DFT results

α-calcium fluoride, point defect Ga_Ca | DFT (r2SCAN) (remark: this charge state isn't settled) | Ga local moment for q = -4 (PAW sphere) 0.22 μB